DFT results

Q: What does HSE06 with spin-orbit coupling where it matters, at 300 K give for hexagonal RhSCl [P63mc, #186]?
A: The HSE06 hole DOS mass is 4.86 m₀.

Task: estimate the HSE06 with spin-orbit coupling where it matters, at 300 K result for orthorhombic In2CaSe4 [Cccm, #66].
Answer: HSE06 hole DOS mass 1.10 m₀